Simulation summary

Within r2SCAN, Zr3TaRu4 (space group Pmmm) is found to have an interband imaginary permittivity ε″ at 3 eV of 21 and an interband imaginary permittivity ε″ at 5 eV of 15.

Within r2SCAN, Pd5ZnIn2 (space group Pbam) is found to have an interband imaginary permittivity ε″ at 0.5 eV of 51, an interband imaginary permittivity ε″ at 0.75 eV of 62, an interband imaginary permittivity ε″ at 1 eV of 61, an interband imaginary permittivity ε″ at 1.25 eV of 48, an interband imaginary permittivity ε″ at 1.5 eV of 35 and an interband imaginary permittivity ε″ at 2 eV of 15.

Within r2SCAN, GeNiYb (space group Pnma, No. 62) is found to have an interband imaginary permittivity ε″ at 3 eV of 8.9 and an interband imaginary permittivity ε″ at 5 eV of 7.9.

Within r2SCAN, Nb14WGe (space group Cmmm) is found to have an interband imaginary permittivity ε″ at 3 eV of 19 and an interband imaginary permittivity ε″ at 5 eV of 17.

ordered Ba0.5Sr0.5Ir (space group Amm2, No. 38) was studied in r2SCAN, where its interband imaginary permittivity ε″ at 3 eV equals 11 and its interband imaginary permittivity ε″ at 5 eV equals 7.2.

Within r2SCAN, NiSe4Zr2 (space group Cm, No. 8) is found to have an interband imaginary permittivity ε″ at 3 eV of 11 and an interband imaginary permittivity ε″ at 5 eV of 8.2.

AuCu4Pd5 (space group P4/mmm, No. 123) was studied in r2SCAN, where its interband imaginary permittivity ε″ at 3 eV equals 10 and its interband imaginary permittivity ε″ at 5 eV equals 5.5.

Pd3AuIn (space group Cmcm) was studied in r2SCAN, where its interband imaginary permittivity ε″ at 0.5 eV equals 48, its interband imaginary permittivity ε″ at 0.75 eV equals 35, its interband imaginary permittivity ε″ at 1 eV equals 24, its interband imaginary permittivity ε″ at 1.25 eV equals 20, its interband imaginary permittivity ε″ at 1.5 eV equals 19 and its interband imaginary permittivity ε″ at 2 eV equals 16.

Within r2SCAN, CeGaZn (space group P6_3/mmc, No. 194) is found to have an interband imaginary permittivity ε″ at 0.5 eV of 111, an interband imaginary permittivity ε″ at 0.75 eV of 47, an interband imaginary permittivity ε″ at 1 eV of 29, an interband imaginary permittivity ε″ at 1.25 eV of 29, an interband imaginary permittivity ε″ at 1.5 eV of 24 and an interband imaginary permittivity ε″ at 2 eV of 18.

CaMgTl2 (space group Fm-3m) was studied in r2SCAN, where its interband imaginary permittivity ε″ at 3 eV equals 7.6 and its interband imaginary permittivity ε″ at 5 eV equals 2.9.

Within r2SCAN, Ir3VW (space group P-1, No. 2) is found to have an interband imaginary permittivity ε″ at 3 eV of 27 and an interband imaginary permittivity ε″ at 5 eV of 12.

Within r2SCAN, CSc2Sn (space group R-3m, No. 166) is found to have an interband imaginary permittivity ε″ at 0.5 eV of 0.17, an interband imaginary permittivity ε″ at 0.75 eV of 3.3, an interband imaginary permittivity ε″ at 1 eV of 8.9, an interband imaginary permittivity ε″ at 1.25 eV of 22, an interband imaginary permittivity ε″ at 1.5 eV of 20 and an interband imaginary permittivity ε″ at 2 eV of 16.